When rhombohedral C2 Mo3 (10-14) in R-3c, no. 167 is calculated with DFT (r2SCAN), the E_surf is 2.66 J m⁻².

When Cu14Zn9Si3 in R3m is calculated with DFT (r2SCAN), the computed band gap is 0.00 eV.

When hexagonal Ge3 Ta2 Ti3 in P63/mcm, no. 193 is calculated with DFT (r2SCAN), the G is 67 GPa and the Young's modulus is 175 GPa.

We ran G0W0 with spin-orbit coupling on monoclinic I1 Nb1 O2 in Cm, no. 8 and found that its computed band gap is 2.56 eV.

We ran strained cells' levels (r²SCAN, without spin-orbit coupling) on rhombohedral Sc1 Si1 Te3 in R-3, no. 148 (temperature: 600, bands: hse06, carriers: electrons, doping: 19) and found that its electron DP constant is 1.0 eV.

We ran hybrid DFT (HSE06) on orthorhombic Ag1 F3 K1 in Pnma, no. 62 and found that its computed band gap is 2.35 eV.

When tetragonal Ba1 N2 Zn2 in I41/amd, no. 141 (temperature: 600, bands: hse06, carriers: holes, doping: 19) is calculated with strained cells' stresses (r²SCAN), the longitudinal (P-wave) modulus fed into AMSET is 102 GPa.

We ran DFT (r2SCAN) on Pt4ZnSi3 in Pm and found that its magnetization M is 0.00 μB per atom.

When cubic Ag2 Ge1 Li1 in Fm-3m, no. 225 is calculated with DFT (r2SCAN), the signed spin polarisation of the current (majority +, minority −) is 0.00 %, the smallest principal value of the plasma frequency tensor is 6.81 eV, the intraband plasma frequency maximised over crystal directions is 6.81 eV, the bulk resistivity times mean free path, ρ0λ is 11.8 10⁻¹⁶ Ω m², the ρλ figure of merit along the optimum axis is 11.8 10⁻¹⁶ Ω m² and the ρ0λ along the worst transport axis is 11.8 10⁻¹⁶ Ω m².

We ran HSE06 with spin-orbit coupling where it matters, at 300 K on rhombohedral Lu4 O9 Sr3 in R32, no. 155 and found that its electron density-of-states effective mass (HSE06) is 0.46 m_0.

When orthorhombic B4 Mn3 in Immm, no. 71 is calculated with DFT (r2SCAN), the maximum on-site magnetic moment is 2.45 Bohr magnetons, the μ_0M_s is 1.44 T, the magnitude of the spin polarization at the Fermi level is 14 % and the magnetic energy difference ΔE = E_other − EFM (lowest-energy other order) is 34 meV per magnetic atom. When B4 Mn3 (Immm) is measured, the ordered moment is 2.92 μB (powder, for Mn, Mn at 2(c) site, neutron diffraction).

We ran HSE06 with spin-orbit coupling on tetragonal Se2 Si1 in I-42d, no. 122 and found that its computed band gap is 3.20 eV. When Se2 Si1 (phase not stated) is measured, the band gap is 2.4 eV.

We ran DFT (r2SCAN) on orthorhombic Li2 P2 Si1 in Fdd2, no. 43 and found that its ΔHf is -0.61 eV per atom.

We ran DFT (r2SCAN) on the (11-2) surface of MgCrCo2P2 in P21/m and found that its work function is 4.25 eV.

When tetragonal H1 Hf1 Ir3 in P4mm, no. 99 is calculated with DFT (r2SCAN), the magnetization M is 0.00 μB per atom.

When orthorhombic Pt1 Se2 Tl2 in Pbam, no. 55 is calculated with r²SCAN+rVV10, the computed band gap is 0.00 eV.

When trigonal Bi1 Ca3 Te2 (01-12) in P-3m1, no. 164 is calculated with r²SCAN+rVV10, the E_surf is 0.46 J m⁻².

When orthorhombic Ca2 O4 Sn1 (110) in Pmc21, no. 26 is calculated with DFT (r2SCAN), the E_surf is 1.43 J m⁻².

We ran DFT (r2SCAN) on the (01-1) surface of Cu2InAlSeS3 in P1 and found that its E_surf is 0.52 J m⁻².

We ran hybrid DFT (HSE06) on orthorhombic Ga1 Lu1 O7 Sb1 Y1 in Imma, no. 74 and found that its computed direct band gap is 4.37 eV.

When rhombohedral Ga2 N1 Na1 O1 in R3m, no. 160 (temperature: 300) is calculated with Boltzmann equation in PET-MAD, on a structure that the potential relaxed and DFT didn't, the mean lattice thermal conductivity κL at 300 K (BTE, machine learning potential) is 7.14 W/m-K, the κph at 300 K along the most thermally conductive direction, from the BTE using a machine learning potential (MLP) is 9.13 W/m-K, the lowest principal lattice thermal conductivity (LTC) at 300 K from a phonon BTE calculation with a machine learning potential (MLP) is 3.16 W/m-K, the lattice thermal conductivity anisotropy ratio κ_max/κ_min at 300 K (BTE, machine-learned potential) is 2.89, the Tr(κL)/3 of the isotope-pure crystal at 300 K from the phonon Boltzmann equation with an ML interatomic potential is 7.21 W/m-K and the phonon ⟨Γ/ω⟩ at 300 K (MLIP, BTE) is 2.76 %.

When cubic Al4 Be16 Fe1 Rh3 in P-43m, no. 215 is calculated with phonons alone in r²SCAN, at 300 K, the electronic mean free path ℓ at T = 300 K calculated with r²SCAN is 13.3 nm.

We ran r²SCANh on triclinic Cs1 Nb1 O13 Ti3 Zr2 in P-1, no. 2 and found that its computed direct band gap is 4.72 eV, its theoretical density is 3.60 g/cc and its energy above the convex hull of competing phases is 78 meV atom⁻¹.

We ran r²SCAN+rVV10 on MgCd5As4 in Pmmn and found that its theoretical density is 5.85 g/cc, its energy above the convex hull of competing phases is 2 meV atom⁻¹ and its cohesive energy is 2.33 eV per atom.